{"formula": "baddeleyite-type hafnium(IV) oxide", "case": "complex of a niobium substitutional on hafnium and a vacant oxygen site (Nb(Hf)–Va(O)), O site with 3 Hf ligands, mean bond length 2.08 Å, net spin moment 0 μB when the charge is +3 and 1 μB when it is +2", "xc": "HSE06 hybrid DFT", "remark": "the pair isn't bound at some charges; from an extrapolated curve; such barriers missed their lab check, and real ones can be far lower", "classical barrier for electron capture at charge state +3 (configuration-coordinate diagram) [eV]": 0.68}
{"formula": "beta-trisilicon tetranitride", "sg": "P6_3/m, No. 176", "case": "oxygen substitutional on nitrogen (O(N)), N site with 3 Si ligands, mean bond length 1.73 Å, net spin moment 0 μB when the charge is +1 and 1 μB when it is 0", "xc": "r2SCAN meta-GGA", "remark": "one charge is never the lowest (negative U); one vibration describes it poorly; such barriers missed their lab check, and real ones can be far lower", "hole capture barrier Eb (classical, CCD, initial charge state q = 0) [eV]": 0.22}
{"formula": "α-quartz silicon(IV) oxide", "sg": "P3_221, No. 154", "case": "complex of a phosphorus substitutional on silicon and a vacant oxygen site (P(Si)–Va(O)), net magnetization 0 μB (q = +3), 1 μB (q = +2), metastable geometry for q = +3", "xc": "HSE06 hybrid DFT", "remark": "the pair isn't bound at some charges; an unsure charge correction; the carrier changes its orbital on the way; from an extrapolated curve; such barriers missed their lab check, and real ones can be far lower", "classical barrier for electron capture at charge state +3 (configuration-coordinate diagram) [eV]": 0.95, "Marcus barrier for electron capture in charge state +3 [eV]": 1.86, "Marcus barrier height for hole trapping at the defect with charge +2 [eV]": 0.54}
{"formula": "m-zirconium(IV) oxide", "case": "rhenium substitutional on zirconium (Re(Zr)), spin magnetic moments of 0 and 1 μB in charge states +3 and +2, respectively", "xc": "r2SCAN meta-GGA", "remark": "from an extrapolated curve; such barriers missed their lab check, and real ones can be far lower", "classical barrier for electron capture at charge state +3 (configuration-coordinate diagram) [eV]": 1.74}
{"formula": "wurtzite gallium mononitride", "sg": "P6_3mc, No. 186", "case": "niobium substitutional on gallium (Nb(Ga)), spin magnetic moments of 1 and 2 μB in charge states +1 and 0, respectively", "xc": "HSE06 hybrid DFT", "remark": "from an extrapolated curve; such barriers missed their lab check, and real ones can be far lower", "hole capture barrier Eb (classical, CCD, initial charge state q = 0) [eV]": 2.14}
{"formula": "4H-carborundum", "case": "cadmium substitutional on silicon (Cd(Si)), at a hexagonal (h) Si lattice site, total spin moment 2 μB in the 0 charge state and 1 μB in the -1 charge state", "xc": "DD-r2SCAN", "remark": "from an extrapolated curve; such barriers missed their lab check, and real ones can be far lower", "hole capture barrier Eb (classical, CCD, initial charge state q = -1) [eV]": 0.63}
{"formula": "elemental silicon-I", "case": "tin-vacancy complex (Sn(Si)–Va(Si)), spin magnetic moments of 2 and 1 μB in charge states 0 and -1, respectively", "xc": "HISS", "remark": "it has rearranged away from the named sites; the spin is unsure; such barriers missed their lab check, and real ones can be far lower", "classical barrier for electron capture at charge state 0 (configuration-coordinate diagram) [eV]": 0.41, "Marcus barrier for electron capture in charge state 0 [eV]": 0.24}
{"formula": "C", "sg": "Fd-3m", "case": "Fe on C's site, net spin 0 μB at charge 0 and 1 μB at charge -1", "xc": "DD-r2SCAN", "remark": "from an extrapolated curve; such barriers missed their lab check, and real ones can be far lower", "classical barrier for electron capture at charge state 0 (configuration-coordinate diagram) [eV]": 1.47}
{"formula": "bixbyite diindium trioxide", "sg": "Ia-3, No. 206", "case": "nickel substitutional on indium (Ni(In)), In site with 6 O ligands, mean bond length 2.18 Å, net spin moment 1 μB when the charge is 0 and 2 μB when it is -1", "xc": "r2SCAN meta-GGA", "remark": "the host also self-traps holes; from an extrapolated curve; such barriers missed their lab check, and real ones can be far lower", "hole capture barrier Eb (classical, CCD, initial charge state q = -1) [eV]": 0.10}
{"formula": "α-aluminum(III) oxide", "sg": "R-3c, No. 167", "case": "iridium in an interstitial position (Ir(i)), net magnetization 1 μB (q = 0), 0 μB (q = -1), metastable geometry for q = 0", "xc": "DD-r2SCAN", "remark": "one charge is never the lowest (negative U); such barriers missed their lab check, and real ones can be far lower", "classical barrier for electron capture at charge state 0 (configuration-coordinate diagram) [eV]": 1.84, "Marcus barrier for electron capture in charge state 0 [eV]": 0.55}
{"formula": "zinc-blende Si0.5Ge0.5", "case": "cadmium substitutional on silicon (Cd(Si)), ordered alloy, total magnetic moment 2 μB for q = 0 and 1 μB for q = -1", "xc": "DD-r2SCAN", "remark": "the spin is unsure; from an extrapolated curve; such barriers missed their lab check, and real ones can be far lower", "hole capture barrier Eb (classical, CCD, initial charge state q = -1) [eV]": 0.41}
{"formula": "InGaZnO4", "sg": "P2/m", "case": "Al on Ga's site next to a vacancy of O, with its cations ordered, on the O site with 2 Ga + 2 Zn neighbours at a mean 1.99 Å, net spin 1 μB at charge +1 and 0 μB at charge 0, in a metastable form at charge +1", "xc": "HSE06 hybrid DFT", "remark": "one charge is never the lowest (negative U); the pair isn't bound at some charges; such barriers missed their lab check, and real ones can be far lower", "classical barrier for electron capture at charge state +1 (configuration-coordinate diagram) [eV]": 0.02, "Marcus barrier for electron capture in charge state +1 [eV]": 0.02, "hole capture barrier Eb (classical, CCD, initial charge state q = 0) [eV]": 0.19, "Marcus barrier height for hole trapping at the defect with charge 0 [eV]": 0.21}